In₃NPAs (Imm2) by SevenNet-0 (machine-learned potential) → isotropic shear modulus μ (Hill approximation) 18.19 GPa, Hill Young's modulus EH 49.59 GPa, Hill-averaged Poisson ratio 0.363, empirically estimated Vickers hardness 2.746 GPa, polycrystalline P-wave velocity 3.941 km s⁻¹, vt (polycrystal) 1.825 km s⁻¹